When orthorhombic GaSbSr₂Te₅ in Cmc2₁, No. 36 is calculated with r2SCAN+rVV10, the energy above hull is 15 meV/atom, the cohesive energy is 3.51 eV/atom, the density is 5.64 g/cm³ and the formation energy with spin-orbit coupling is -1.033 eV/atom.

We ran r²SCAN on cubic Al₁₃Mn₄Si₄ in F-43m, No. 216 and found that its permittivity at 633 nm (ε1) is 8.4 and its permittivity at 633 nm (ε2) is 24.

We ran r2SCAN+rVV10 on tetragonal AgBiCl₆Rb₂ in I4/m, No. 87 and found that its electrons per atom (filled shells, Bi 6p) is 1.9, its electrons per atom (filled shells, Cl 3p) is 5.6 and its band centre from the valence band top (filled shells, Cl 3p) is -2.85 eV.

When monoclinic Ga₂Mg₈Zn in C2/m, No. 12 is calculated with r²SCAN, the absorption of a small sphere in water (400 to 700 nm) is 7.1 μm²/μm³ and the absorption of a small sphere in water (700 to 1350 nm) is 2.5 μm²/μm³.